DFT results

r2SCAN+D3(BJ) gives Zr2TiVS8 [P2/m] a unit-cell parameter a of 6.112 Å, a cell length b of 3.520 Å and a c-axis length of 11.44 Å. r2SCAN-L predicts that a W-for-Al substitution in Cr3Si-type Mo3Al (1 in 8) has a density of states N(E) averaged over approximately E_F ± 0.4 eV of 0.539 states/eV per atom. r2SCAN meta-GGA gives the neutral Al vacancy (next to 2 Ag, 8 Al and 2 Cu) in TiAgCuAl9 [P4mm, #99] (24-atom cell, from the pure elements) (remark: doubtful) an E_form of 0.40 eV. DFT-LDA gives an Ag-for-Rh substitution in skutterudite rhodium triphosphide (1 in 8) a density of states N(E) averaged over approximately E_F ± 0.4 eV of 0.191 states/eV per atom. DFT (PBEsol) gives Ta5Pt [C2/m] a computed E_g of 0.00 eV. PET-OMat-S (machine-learned potential) gives a Ga-for-Cd substitution in MgCd2HgTe4 [Amm2, #38] (1 in 8) an energy of substitution of 0.55 eV. r2SCAN meta-GGA predicts that a Mg3Zn2In(110) slab [P4/mmm, #123] (6.9 Å film) (remark: doubtful: the cells may differ in a second way, such as a distortion that only some of them made, so their differences needn't come from the stated change) has a work function Φ of 3.99 eV. mBEEF predicts that TiIrGe [P-6m2, #187] has a density of states N(E) averaged over approximately E_F ± 0.4 eV of 0.614 states/eV per atom. PET-OMAD-S (machine-learned potential) predicts that a W-for-Hf substitution in HfMoGe [P31m, #157] (1 in 9) has an energy of substitution of 1.58 eV. DFT (PBEsol) predicts that a LaRhP(11-20) slab [P63/mmc, #194] (4.1 Å film) has a surface energy of 1.48 J/m². r2SCAN+SOC gives Pb substituting for Al in LaYAl2 [P4/mmm] (1 in 16) an energy of substitution of -0.26 eV. BLYP predicts that CuAu-type NbIr has a density of states N(E) averaged over approximately E_F ± 0.4 eV of 0.895 states/eV per atom. r2SCAN+rVV10 gives a sheet of Tl2ReBr6 [C2/m] (1 layer) (remark: not the ground state) a computed E_g of 1.55 eV. r2SCAN meta-GGA gives a SrMg2Rh2(100) slab [P4/mbm, #127] (11.6 Å film) an average nearest-neighbor distance of 2.682 Å, a slab thickness d between the centres of the outermost atoms of 9.825 Å and a shortest interatomic distance of 2.569 Å. r2SCAN meta-GGA predicts that YAu4Sn [P4/mmm, #123] has a density of states N(E) averaged over approximately E_F ± 0.2 eV of 0.343 states/eV per atom. r2SCAN meta-GGA predicts that a GaAl2C(10-10) slab [P63/mmc, #194] (5.3 Å film) has a surface energy of 1.29 J/m².